tetragonal intermetallic MnAl2 (No. 139) (spin-unpolarized) was studied in DFT-r2SCAN, where its calculated VBM–CBM gap equals 0.00 eV.
Within DFT-HSE06, tetragonal beryllium fluoride (BeF2) (No. 92) is found to have a calculated VBM–CBM gap of 10.92 eV.
Within HSEsol, tetragonal potassium mercury tin telluride (K2HgSnTe4) (No. 121) is found to have a calculated VBM–CBM gap of 1.13 eV.
orthorhombic strontium thiogallate (SrGa2S4) (No. 66) was studied in DFT-HSE06, where its calculated VBM–CBM gap equals 3.85 eV. As measured, SrGa2S4 (orthorhombic, Fddd) has a band gap of 4.4 eV.
monoclinic cesium lanthanum iodide (CsLa2I5) (No. 12) was studied in DFT-HSE06, where its calculated VBM–CBM gap equals 0.00 eV.
Within r2SCAN+rVV10, hexagonal zinc indium phosphide (ZnIn2P2) (No. 187) is found to have a calculated VBM–CBM gap of 0.62 eV.
Zr5S9F2 (Cm) was studied in DFT-HSE06, where its calculated VBM–CBM gap equals 1.58 eV.
trigonal MgGa2Te2Cl2 (No. 156) was studied in DFT-HSE06, where its calculated VBM–CBM gap equals 2.18 eV.